Simulation summary

Q: What does r²SCAN give for CaEu₃N₂ (R3m, #160) (remark: the magnetic order is undecided)?
A: The magnetization M is 0.0 μB per atom.

Task: estimate the r²SCAN result for VMn₂H₆ (Immm, #71).
Answer: magnetization M 0.1 μB per atom

Q: What does PBE give for Dy₂O₂Te (I4/mmm, #139) (remark: 4f moments left out)?
A: The magnetization M is 0.0 μB per atom.

Q: What does PBE give for Li₃Ga₃Se₄S₂ (C2, #5)?
A: The magnetization M is 0.0 μB per atom.

Q: What does r²SCAN give for MgP₂H₄ (I-4m2, #119)?
A: The magnetization M is 0.0 μB per atom.

Task: estimate the r²SCAN result for KAgO2 (Pmmm).
Answer: magnetization M 0.0 μB per atom

Task: estimate the r2SCAN+U result for Li₄Mn₅O₁₀ (C2/m, #12).
Answer: magnetization M 0.0 μB per atom

Task: estimate the r2SCAN+D4 result for SbCl₅ (C2/c, #15).
Answer: magnetization M 0.0 μB per atom

Task: estimate the r2SCAN+rVV10 result for InAlSb2 (I-42d).
Answer: magnetization M 0.0 μB per atom

Task: estimate the r2SCAN+rVV10 result for CuSe₂Br (P2₁/c, #14).
Answer: magnetization M 0.0 μB per atom

Q: What does r²SCAN give for GdTe (Fm-3m)?
A: The magnetization M is 0.0 μB per atom.

Task: estimate the r²SCAN result for Ba₃Zr₂TeO₉ (P-3m1, #164).
Answer: magnetization M 0.0 μB per atom

Q: What does PBE0 give for CrF₂ (P2₁/c, #14)?
A: The magnetization M is 0.0 μB per atom.

Task: estimate the r2SCAN+U result for CoRuF₆ (R-3, #148).
Answer: magnetization M 0.0 μB per atom

Task: estimate the PBE result for NaVN₂ (R-3m, #166).
Answer: magnetization M 0.0 μB per atom

Q: What does PBE give for Y4Ir7Ga6 (Im-3m)?
A: The magnetization M is 0.0 μB per atom.

Task: estimate the r2SCAN+rVV10 result for ScOBr (Pmmn, #59).
Answer: magnetization M 0.0 μB per atom

Q: What does r²SCAN give for Ca₅ZnSn₃ (P6₃/mcm, #193)?
A: The magnetization M is 0.0 μB per atom.

Q: What does r²SCAN give for Pr₂Al₅Si (Amm2, #38) (remark: 4f moments left out)?
A: The magnetization M is 0.0 μB per atom.

Q: What does r²SCAN give for CaYMn₂O₆ (P2₁/m, #11)?
A: The magnetization M is 0.7 μB per atom.

Q: What does r²SCAN give for CsVWO₆ (Imma, #74)?
A: The magnetization M is 0.0 μB per atom.

Q: What does HSE06 give for AgBaN (P4₂/mmc, #131)?
A: The magnetization M is 0.0 μB per atom.

Task: estimate the r2SCAN+rVV10 result for BaZn₂P₂ (P-3m1, #164).
Answer: magnetization M 0.0 μB per atom

Task: estimate the r²SCAN result for CsLiTe (P4/nmm, #129).
Answer: magnetization M 0.0 μB per atom